Task: estimate the PBE+D3(BJ) result for HfZrS4 in P-3m1 ((0001)-plane biaxial strain: +0.8%).
Answer: lattice constant a 3.646 Å, lattice constant c 11.43 Å, density 5.024 g/cm³, mean distance to the nearest neighbour 2.554 Å, shortest distance from Hf to its first shell of neighbours 2.550 Å and longest distance from Hf to its first shell of neighbours 2.550 Å

Task: estimate the DFT (PBEsol) result for CdZnTe2 in P3m1 (+1.6% uniaxial strain along [1-100], other dimensions held).
Answer: mean electron effective mass 0.07 m_e

Q: What does r2SCAN meta-GGA give for WMoP2As2 in Cm?
A: The lattice constant a is 11.47 Å, the lattice constant b is 3.230 Å, the lattice constant c is 5.163 Å, the density is 8.538 g/cm³, the mean distance to the nearest neighbour is 2.354 Å and the β of the conventional cell is 90.59 °.

Q: What does PBE0@PBE give for In3GaSe4 in P3m1 (-0.5% axial strain in the [0001] direction)?
A: The calculated smallest direct gap is 1.588 eV.